First-principles data

We ran rVV10 on GeSn3O4 in P4mm and found that its atomic volume is 17.8 A^3/atom.

When NbHfC2 in #123 (-0.8% (100) biaxial strain) is calculated with PET-MAD-S 1.6 (machine-learned potential), the atomic volume is 11.6 A^3/atom.